Simulation summary

Within DFT (PBEsol), L10 NiPt (remark: doubtful: the cell and its end members may not have kept one structure) is found to have an energy of mixing from Pt and Ni in the Fm-3m structure of -83.22 meV/atom.